Calculated properties

the aqueous cleavage of the Si-O bond of Si(CH3)F2-OSiH3 (a cluster model of a low-k organosilicate) by acid hydrolysis with H3O⁺, 3 further explicit waters, etchant at 1 mol/L, associative path | PBE0-D3(BJ)/SMD//B3LYP-D4 (remark: this method missed its lab check; in ωB97M-V/SMD it lies below a neighboring minimum, so is no barrier from that side; probably too high, as the hydronium must stay beside the bond) | Gibbs energy of activation Δ‡G for TS1 measured from the isolated reactants (formation of the Si-O bond, 25 °C): 87.1 kJ mol⁻¹ | ΔG(TS3, Si–O cleavage + H transfer) vs. separated reactants at 25 °C: 85.1 kJ mol⁻¹
HF-mediated Si–O bond scission in aqueous Si(OH)3-OAl(OH)2(H2O) (a molecular model of aluminum silicate), with 3 extra explicit water molecules and 1 M etchant, via an associative route | ωB97M-V/C-PCM//B3LYP-D4 (remark: this method missed its lab check; includes the metal's uptake of water; the metal may hold too few waters; forms with a further bridge, which can be much lower, were left out) | Gibbs energy of activation Δ‡G for TS1 measured from the isolated reactants (formation of the Si-F bond, 25 °C): 21.5 kJ mol⁻¹ | free energy of intermediate 1 (adduct) at 25 °C with respect to the separated reactants: 17.1 kJ mol⁻¹
the aqueous cleavage of the Si-N bond of SiF3-NHSiH3 (a cluster model of silicon nitride) by H3PO4, 2 further explicit waters, etchant at 1 mol/L, associative path | ωB97M-V/C-PCM//B3LYP-D4 (remark: this method missed its lab check; in ωB97M-V/SMD it lies below a neighboring minimum, so is no barrier from that side) | Gibbs energy of activation Δ‡G for TS1 measured from the isolated reactants (formation of the Si-O bond, 25 °C): 31.7 kJ mol⁻¹
the aqueous cleavage of the Si-O bond of SiF3-OSiH3 (a cluster model of SiO2) by F⁻, 2 further explicit waters, etchant at 1 mol/L, associative path | ωB97M-V/SMD//B3LYP-D4 (remark: this method missed its lab check; no saddle was found, so a constrained structure stands in for it) | Gibbs energy of activation Δ‡G for TS1 measured from the isolated reactants (formation of the Si-F bond, 25 °C): 24.2 kJ mol⁻¹
aqueous cleavage of the Ge-O bond of GeH2(GeH3)-OH (a cluster model of germanium) by water, associative pathway in pure water, 3 extra explicit H2O | ωB97M-V/SMD//B3LYP-D4 (remark: this method missed its lab check; in ωB97M-V/SMD it lies below a neighboring minimum, so is no barrier from that side) | ΔG(separated reactants → TS1) for Ge-O formation with 2 H transfers at 25 °C: 97.9 kJ mol⁻¹ | Gibbs energy change from the separated reactants to transition state 2 (Ge–O bond scission accompanied by 2 hydrogen transfers) at 25 °C: 98.9 kJ mol⁻¹
aqueous-phase hydrolysis of the Si-N linkage by water in the SiF3-NHBH2 cluster representing SiBN, associative pathway in pure water, 3 extra explicit H2O | LC-ωPBE-D3(BJ)/SMD//B3LYP-D4 (remark: this method missed its lab check; no saddle was found, so a constrained structure stands in for it; in ωB97M-V/SMD it lies below a neighboring minimum, so is no barrier from that side) | Gibbs energy of activation Δ‡G for TS1 measured from the isolated reactants (formation of the Si-O bond, 25 °C): 22.7 kJ mol⁻¹
Si–O bond scission by water in the low-k SiOCH cluster model Si(CH3)2F–OSiH3 under aqueous conditions, associative pathway in pure water, 3 extra explicit H2O | ωB97M-V/C-PCM//B3LYP-D4 (remark: this method missed its lab check; no saddle was found, so a constrained structure stands in for it; in ωB97M-V/SMD it lies below a neighboring minimum, so is no barrier from that side) | Gibbs energy of activation Δ‡G for TS1 measured from the isolated reactants (formation of the Si-O bond, 25 °C): 95.0 kJ mol⁻¹
Ge-O bond scission by aqueous HF2⁻ in GeF3-OSi(OH)3 (a model cluster for Ge silicate), with 3 extra explicit water molecules and 1 M etchant, via an associative route | LC-ωPBE-D3(BJ)/SMD//B3LYP-D4 (remark: this method missed its lab check; no saddle was found, so a constrained structure stands in for it) | relative Gibbs energy of TS1 (Ge-F bond forming and H transfer, 25 °C, separated reactants taken as zero): 10.2 kJ mol⁻¹